At the DFT (r2SCAN) level, HfPd6Sn in #123 shows a permittivity at 633 nm (ε1) of 4.1 and a permittivity at 633 nm (ε2) of 28.
At the DFT (r2SCAN) level, Mg3Ni2In4 in #12 shows a permittivity at 633 nm (ε1) of -13 and a permittivity at 633 nm (ε2) of 24.
At the DFT (r2SCAN) level, RuPt2Al4 in R-3m shows a permittivity at 633 nm (ε1) of 6.5 and a permittivity at 633 nm (ε2) of 13.
According to DFT (r2SCAN), La2Rh4ZnP3 in P-4m2 has a permittivity at 633 nm (ε1) of 2.9 and a permittivity at 633 nm (ε2) of 18.
At the DFT (r2SCAN) level, NbMnCoRu in #216 shows a permittivity at 633 nm (ε1) of 12 and a permittivity at 633 nm (ε2) of 31.
According to DFT (r2SCAN), Y3Au2Zn in #123 has a permittivity at 633 nm (ε1) of -2.1 and a permittivity at 633 nm (ε2) of 10.
At the DFT (r2SCAN) level, Sc4Ni3Al16 in #123 shows a permittivity at 633 nm (ε1) of 5.8 and a permittivity at 633 nm (ε2) of 24.
According to DFT (r2SCAN), AgCuGeF6 in #163 has a permittivity at 633 nm (ε1) of 2.5 and a permittivity at 633 nm (ε2) of 0.25.
According to DFT (r2SCAN), PdAl2 in #62 has a permittivity at 633 nm (ε1) of 5.2 and a permittivity at 633 nm (ε2) of 27.
According to DFT (r2SCAN), Dy2Al in #62 has a permittivity at 633 nm (ε1) of 0.08 and a permittivity at 633 nm (ε2) of 19.
According to DFT (r2SCAN), MgHfPt2 in #123 has a permittivity at 633 nm (ε1) of -5.2 and a permittivity at 633 nm (ε2) of 10.
According to DFT (r2SCAN), Ti3MoAu in #63 has a permittivity at 633 nm (ε1) of -0.81 and a permittivity at 633 nm (ε2) of 33.
According to DFT (r2SCAN), Cu6InO8Cl in Fm-3m has a permittivity at 633 nm (ε1) of 6.3 and a permittivity at 633 nm (ε2) of 5.7.
According to DFT (r2SCAN), SrY4S6 in Cmcm has a permittivity at 633 nm (ε1) of -0.45 and a permittivity at 633 nm (ε2) of 4.7.
At the DFT (r2SCAN) level, Ti2Ni4Cu3 in #164 shows a permittivity at 633 nm (ε1) of 2.6 and a permittivity at 633 nm (ε2) of 25.
According to DFT (r2SCAN), RhPt2Ag in #166 has a permittivity at 633 nm (ε1) of -17 and a permittivity at 633 nm (ε2) of 21.
According to DFT (r2SCAN), ZrNiIrIn in F-43m has a permittivity at 633 nm (ε1) of 6.6 and a permittivity at 633 nm (ε2) of 13.
According to DFT (r2SCAN), VNi9Sn2 in #123 has a permittivity at 633 nm (ε1) of -10 and a permittivity at 633 nm (ε2) of 27.
According to DFT (r2SCAN), Ti2RuIr in #123 has a permittivity at 633 nm (ε1) of 18 and a permittivity at 633 nm (ε2) of 24.
At the DFT (r2SCAN) level, BaMg4Sn8 in #139 shows a permittivity at 633 nm (ε1) of -21 and a permittivity at 633 nm (ε2) of 27.
At the DFT (r2SCAN) level, Mg2PdAl in #194 shows a permittivity at 633 nm (ε1) of -3.7 and a permittivity at 633 nm (ε2) of 23.
According to DFT (r2SCAN), CaAuZn in Imm2 has a permittivity at 633 nm (ε1) of -7.4 and a permittivity at 633 nm (ε2) of 16.
At the DFT (r2SCAN) level, La2Pt15Ag2 in #166 shows a permittivity at 633 nm (ε1) of -6.7 and a permittivity at 633 nm (ε2) of 20.
According to DFT (r2SCAN), La3Ni2Si3 in Cmcm has a permittivity at 633 nm (ε1) of 5.0 and a permittivity at 633 nm (ε2) of 16.